DFT results

## CH3O7PrS [P4_3]
r2SCAN+rVV10 results
remark: 4f levels left out
energy above hull: 25 meV/atom
density: 3.59 g/cm³

## BiBa8As3I4 [R-3m]
r2SCAN+rVV10 results
energy above hull: 9 meV/atom
cohesive energy: 3.91 eV/atom
density: 4.98 g/cm³
formation energy with spin-orbit coupling: -1.695 eV/atom